Task: estimate the r²SCAN result for Hf3SiO8 in P-43m, #215.
Answer: shear elastic modulus 99 GPa and elastic modulus 263 GPa

Q: What does r²SCAN give for Mo2MnB2 in P4/mbm, #127?
A: The shear elastic modulus is 191 GPa and the elastic modulus is 467 GPa.